DFT results

[r²SCAN] Ni5CoSe8 [F-43m]: dNN(Co–Se) = 2.31 angstrom, dNN(Ni–Se) = 2.31 angstrom
[r²SCAN] tetragonal Cu₂InGa₃ [P4̄m2]: Cu 3d orbital occupancy per atom = 9.7, occupied Cu 3d band center relative to the Fermi level = -3.85 eV, In 5s orbital occupancy per atom = 1.1, occupied In 5s band center relative to the Fermi level = -5.97 eV, In 5p orbital occupancy per atom = 2.1, occupied In 5p band center relative to the Fermi level = -3.94 eV
[r²SCAN] NaMg3(HAsO4)2(AsO4) [C2/c]: energy separation between the two highest valence bands = 0.00 eV
[HSE06] monoclinic BaCd(SO₄)₂ [C2/m]: computed min. direct gap = 6.44 eV, computed energy gap including spin-orbit interaction = 6.35 eV